Computed values

r²SCAN gives TlH3As4O12 [P1] a nearest neighbours (H–O) of 0.98 Å, a nearest neighbours (As–O) of 1.65 Å and a nearest neighbours (Tl–O) of 2.86 Å.

r²SCAN gives Ca2Rh3IrSb4 [P-4m2] a bulk modulus of 106 GPa.

r²SCAN+U+rVV10 gives cobalt(II) hexafluoroarsenate [P-1] a nearest neighbours (As–F) of 1.68 Å and a nearest neighbours (Co–F) of 2.04 Å.

r²SCAN+rVV10 gives K2CaMgBr6 [P21/c] a mean Bader charge (K) of 0.85 e, a mean Bader charge (Ca) of 1.56 e, a mean Bader charge (Mg) of 1.72 e and a mean Bader charge (Br) of -0.83 e.

r²SCAN gives Zr3C2 [Fddd] a permittivity at 633 nm (ε1) of 2.4 and a permittivity at 633 nm (ε2) of 14.

r²SCAN+rVV10 predicts that C13H15ClN4O3 [P1] has a formation energy of -0.21 eV/atom.

r²SCAN predicts that TiMnP [P-62m] has a nearest neighbours (Mn–P) of 2.32 Å and a nearest neighbours (Ti–P) of 2.55 Å.

r²SCAN+U gives CuFeP2O7 [P1] an electron effective mass of 6.70 m_e.

r²SCAN+rVV10 shifted to the HSE06 gap gives C12H16Cd5Cl2N28O2 [P-1] a refractive index at 589 nm (at 29° from c) of 1.68, a refractive index at 589 nm (at 49° from a) of 1.70 and a refractive index at 589 nm (at 11° from b) of 1.94.

r²SCAN+U predicts that NiRhF6 [R-3] has an electron density of states mass of 13 m_e, an effective density of conduction states at 300 K of 1.1e+21 per cm³, a distance to the next conduction band of its spin of 2.20 eV, a distance to the conduction bottom of the other spin of 2.01 eV, a hole mass of 12 m_e and a hole density of states mass of 18 m_e.

r²SCAN gives BaNiIO6 [P312] an electrons per atom (filled shells, O 2p) of 4.9 and a band centre from the valence band top (filled shells, O 2p) of -3.48 eV.

r²SCAN+rVV10 predicts that C17H11Cl2CuHgN5 [P-1] has an electrons per atom (filled shells, N 2p) of 3.5, a band centre from the valence band top (filled shells, N 2p) of -4.05 eV, an electrons per atom (filled shells, H 1s) of 0.7, a band centre from the valence band top (filled shells, H 1s) of -6.04 eV, an electrons per atom (filled shells, Cl 3p) of 5.7 and a band centre from the valence band top (filled shells, Cl 3p) of -1.50 eV.

r²SCAN+rVV10 predicts that RbLiHg2Br6 [P1] has a nearest neighbours (Li–Br) of 2.56 Å, a nearest neighbours (Hg–Br) of 2.58 Å and a nearest neighbours (Rb–Br) of 3.38 Å.

r²SCAN predicts that Y8PtSe4S3 [R-3m] has a states at Fermi level with spin-orbit coupling of 0.28 per eV per atom.

r²SCAN gives CrPt6Ga [P4/mmm] a mean Bader charge (Cr) of 1.20 e, a mean Bader charge (Pt) of -0.36 e and a mean Bader charge (Ga) of 0.99 e.

r²SCAN predicts that Y5P4O [I4] has an interband ε2 (3 eV) of 7.7 and an interband ε2 (5 eV) of 7.9.